## amorphous InGaZnO4 of low density (4.75 g/cm³), In atom (with a share of the trapped electrons; neighbours O at 2.08, 2.11, 2.14 and 2.15 Å; nearest metal In at 2.96 Å; 1.88 Å from the defect) at an O vacancy (charge 0; the missing O was bonded to 3 In; nearest metals In at 1.7 Å, In at 1.9 Å, In at 2.0 Å, Zn at 3.1 Å and Zn at 3.4 Å)
r2SCAN meta-GGA results
remark: not checked against measurements; a learned potential made the glass; with the core hole its sign may differ
initial-state In 1s core-level binding energy shift relative to the In average in the defect-free film: -0.01 eV
In 1s binding energy shift in the initial-state approximation, relative to the same atom without the defect: 0.55 eV

## amorphous In-Ga-O with In:Ga = 3:1, In atom (bonded to 4 O; 2.87 Å from the defect) at an O vacancy (charge 0; the missing O was bonded to 2 In and 1 Ga; nearest metals Ga at 1.6 Å, In at 2.0 Å, In at 2.6 Å, In at 2.9 Å and In at 3.7 Å)
r2SCAN meta-GGA results
remark: not checked against measurements; a learned potential made the glass; with the core hole its sign may differ
initial-state In 1s core-level binding energy shift relative to the In average in the defect-free film: 0.46 eV
In 1s binding energy shift in the initial-state approximation, relative to the same atom without the defect: -0.09 eV

## In₂O₃ in the amorphous state, In atom (bonded to 6 O; 2.79 Å from the defect) at interstitial H (charge -1; as a hydroxyl; nearest metals In at 2.6 Å, In at 2.7 Å, In at 2.8 Å, In at 2.9 Å and In at 2.9 Å)
r2SCAN meta-GGA results
remark: not checked against measurements; a learned potential made the glass; it may ionize in a larger cell; metals trap two of the electrons, and in HSE06 such forms are almost never as stable as charge +1; includes a lasting rearrangement of the glass; without the cell's charged background, about 0.2 eV higher per unit of positive charge; with the core hole its sign may differ
initial-state In 1s core-level binding energy shift relative to the In average in the defect-free film: 0.16 eV
In 1s binding energy shift in the initial-state approximation, relative to the same atom without the defect: 0.14 eV

## amorphous indium gallium zinc oxide with an atomic ratio of In:Ga:Zn = 4:2:3, In atom (bonded to 5 O; 3.84 Å from the defect) at interstitial H (charge -1; as H on metal; nearest metals Zn at 1.6 Å, Zn at 2.0 Å, Ga at 2.5 Å, In at 3.2 Å and In at 3.2 Å)
r2SCAN meta-GGA results
remark: not checked against measurements; a learned potential made the glass; usually not the lowest form at this charge; without the cell's charged background, about 0.2 eV higher per unit of positive charge; with the core hole its sign may differ
initial-state In 1s core-level binding energy shift relative to the In average in the defect-free film: 0.04 eV
In 1s binding energy shift in the initial-state approximation, relative to the same atom without the defect: -0.03 eV